First-principles data

With r²SCAN, we obtain for Ga5Ba6N (10-11) in R-3c (Ba (out of Ba2Ga) termination above Ba and N) a workfunction of 2.39 eV.